DFT results

| Crystal | Case | Theory | Remark | Result |
|---|---|---|---|---|
| chlorine-covered silicon (001) 2×1 surface | neutral Bi atom on Si's site, surface cell area 2.36 nm² | rev-vdW-DF2//r2SCAN+rVV10 | r2SCAN+rVV10 missed its lab check | energy of the atom in the sixth layer relative to the ninth layer 0.00 eV; segregation energy from the ninth atomic layer to the top atomic layer, with that site's Cl gone to the gas as ½ Cl2 (negative if favourable) -0.22 eV |
| clean Ge(001)-2×1, strained by −3.0% in its plane | neutral P atom on Ge's site, 1.20 nm² cell | HSE06-D3(BJ)//r2SCAN+rVV10 | r2SCAN+rVV10 missed its lab check | energy of the atom in the sixth layer relative to the ninth layer -0.20 eV |
| H-covered Si(001)-2×1, strained by −3.0% in its plane | neutral Ge atom on Si's site, 2.22 nm² cell | HSE06-D3(BJ)//r2SCAN+rVV10 | r2SCAN+rVV10 missed its lab check | energy of the atom in the sixth layer relative to the ninth layer 0.00 eV |
| chlorine-covered silicon (001) 2×1 surface | neutral C atom on Si's site, surface cell area 2.36 nm² | rev-vdW-DF2//r2SCAN+rVV10 | r2SCAN+rVV10 missed its lab check | energy of the atom in the sixth layer relative to the ninth layer -0.03 eV |
| Br-covered Si(001)-2×1 | neutral As atom on Si's site, 2.36 nm² cell | rev-vdW-DF2//r2SCAN+rVV10 | r2SCAN+rVV10 missed its lab check | energy of the atom in the sixth layer relative to the ninth layer 0.01 eV; segregation energy from the ninth atomic layer to the top atomic layer, with that site's Br gone to the gas as ½ Br2 (negative if favourable) 0.31 eV |
| adsorbate-free Ge(001)-(2×1) | neutral As atom on Ge's site, surface cell area 1.28 nm² | RPBE//r2SCAN+rVV10 | r2SCAN+rVV10 missed its lab check | energy of the atom in the sixth layer relative to the ninth layer -0.13 eV |